Calculated properties

| Formula | Space group | Case | Method | Remark | Result |
|---|---|---|---|---|---|
| D03 Mg3Y | Fm-3m | neutral Y vacancy, 32-atom cell, Y-rich | mBEEF | - | defect formation energy 0.47 eV |
| tetragonal CaNiAgGe(100) | P4/nmm, No. 129 | film 7.9 angstroms in thickness | MS-B86bl | - | N(E) within ~0.2 eV of EF 0.393 states/eV per atom |
| hexagonal BaHfAu2Ga2(11-20) | P-6m2, No. 187 | film 4.4 angstroms in thickness | HSE06 | doubtful: it includes the strain energy of another functional's geometry | surface formation energy 1.13 J/m^2 |
| HfSnSi2O8 | Cmmm | neutral Hf-on-Sn antisite, 48-atom cell, from the pure elements | HSE06 | doubtful: it includes the strain energy of another functional's geometry | defect formation energy -5.58 eV |
| monoclinic Sr2FeTaO6(010) | P21/c, No. 14 | film 5.6 angstroms in thickness | HSE06 | not the ground state | maximum local spin moment 3.910 Bohr magnetons |
| trigonal InSb5Te9 | P3m1, No. 156 | - | HSE06+D3(BJ) | - | computed largest spacing between adjacent energy levels near the Fermi level 0.249 eV; computed E_gap (HOMO-LUMO) 0.249 eV |
| tetragonal Fe2Ge(100) | I4/mmm, No. 139 | film 7.6 angstroms in thickness | PBEsol+DMFT | - | largest long-lived d-shell local moment in the paramagnetic state 2.383 Bohr magnetons; max. instantaneous d moment 2.638 Bohr magnetons |
| monoclinic CsZnInP2(110) | C2/m, No. 12 | film 11.9 angstroms in thickness | LDA | doubtful: it includes the strain energy of another functional's geometry | surface formation energy 0.55 J/m^2 |